Simulation summary

When tetragonal YOF (P4/nmm) is calculated with r2SCAN meta-GGA, the total magnetic moment per atom is 0.00 Bohr magnetons per atom.

When Ba₄La₈Zn₃FeO₂₀ (P4̄2m) is calculated with r²SCAN+U (remark: the magnetic order is undecided), the total magnetic moment per atom is 0.11 Bohr magnetons per atom.

When Sr6MgHf(BO3)6 (R-3) is calculated with HSE06 hybrid DFT, the total magnetic moment per atom is 0.00 Bohr magnetons per atom.

We ran r2SCAN meta-GGA on RhIrO4 (Cmmm) and found that its total magnetic moment per atom is 0.00 Bohr magnetons per atom.

When Cs₂Hg (P3̄m1) is calculated with r2SCAN meta-GGA, the total magnetic moment per atom is 0.00 Bohr magnetons per atom.

When CsMgWN₃ (C222₁) is calculated with r2SCAN meta-GGA, the total magnetic moment per atom is 0.00 Bohr magnetons per atom.

When LiY₂CuSe₄ (P2/m) is calculated with r2SCAN meta-GGA, the total magnetic moment per atom is 0.00 Bohr magnetons per atom.

We ran r2SCAN meta-GGA on Sc₂Ru₃Si (R3̄m) (remark: the magnetic order is undecided) and found that its total magnetic moment per atom is 0.00 Bohr magnetons per atom.

We ran r²SCAN+rVV10 on AcBiO₂Te (I4mm) and found that its total magnetic moment per atom is 0.00 Bohr magnetons per atom.

When Mn₅Ge₄O₁₈ (P4̄2₁m) is calculated with r2SCAN meta-GGA (remark: the magnetic order is undecided), the total magnetic moment per atom is 0.00 Bohr magnetons per atom.

When HgBe₃Te₄ (Pmn2₁) is calculated with r²SCAN+rVV10, the total magnetic moment per atom is 0.00 Bohr magnetons per atom.

We ran HSE06 hybrid DFT on Pb₄CuV₃O₁₂ (P3̄) and found that its total magnetic moment per atom is 0.00 Bohr magnetons per atom.

We ran r²SCAN+rVV10 on TlPr₄Te₃ (I4/mmm) (remark: 4f moments left out) and found that its total magnetic moment per atom is 0.00 Bohr magnetons per atom.

When La₅Os₂Si₂Sb₂O₃Br (Amm2) is calculated with r²SCAN+rVV10, the total magnetic moment per atom is 0.00 Bohr magnetons per atom.

We ran r2SCAN meta-GGA on ScHfFe4 (F-43m) and found that its total magnetic moment per atom is 1.17 Bohr magnetons per atom.

When RbCdSF (P6₃mc) is calculated with r²SCAN+rVV10, the total magnetic moment per atom is 0.00 Bohr magnetons per atom.

We ran r²SCAN+rVV10 on Mg₂GaPN₄ (Pmn2₁) and found that its total magnetic moment per atom is 0.00 Bohr magnetons per atom.

When NiTi₁₁O₂₄ (Pmma) is calculated with r2SCAN meta-GGA, the total magnetic moment per atom is 0.00 Bohr magnetons per atom.

We ran r2SCAN meta-GGA on Hf₅Sb₄ (P6₃/mcm) and found that its total magnetic moment per atom is 0.00 Bohr magnetons per atom.

When HfZr₂CTe (Cmcm) is calculated with r2SCAN meta-GGA, the total magnetic moment per atom is 0.00 Bohr magnetons per atom.

We ran r2SCAN meta-GGA on Cu₁₈Au₆TlTe (Cmcm) and found that its total magnetic moment per atom is 0.00 Bohr magnetons per atom.

We ran r²SCAN+rVV10 on Zn₄Se₃Cl₂ (Pmn2₁) and found that its total magnetic moment per atom is 0.00 Bohr magnetons per atom.

When Ca₅Si₂IF (I4/mcm) is calculated with r2SCAN meta-GGA, the total magnetic moment per atom is 0.00 Bohr magnetons per atom.

When TlAuSe₂ (Cmcm) is calculated with r2SCAN meta-GGA, the total magnetic moment per atom is 0.00 Bohr magnetons per atom.

When NaSrPaZrO6 (R3) is calculated with r2SCAN meta-GGA, the total magnetic moment per atom is 0.00 Bohr magnetons per atom.

We ran r²SCAN+rVV10 on GaAlTe3 (Cc) and found that its total magnetic moment per atom is 0.00 Bohr magnetons per atom.

When InAl(BO₃)₂ (R3̄) is calculated with r2SCAN meta-GGA, the total magnetic moment per atom is 0.00 Bohr magnetons per atom.

When Ca2Ir3Ga (R-3m) is calculated with r2SCAN meta-GGA, the total magnetic moment per atom is 0.00 Bohr magnetons per atom.

We ran r²SCAN+rVV10 on Ti9GeAs8 (P-6m2) and found that its total magnetic moment per atom is 0.00 Bohr magnetons per atom.

We ran optB86b-vdW on Ru11BrClO47 (P1) and found that its total magnetic moment per atom is 0.00 Bohr magnetons per atom.

When BaSc₄Os₂SnGe (P4/nmm) is calculated with r2SCAN meta-GGA, the total magnetic moment per atom is 0.00 Bohr magnetons per atom.

We ran r²SCANh on CsCa8Ga9Ta2Si6TeO42 (C2) and found that its total magnetic moment per atom is 0.00 Bohr magnetons per atom.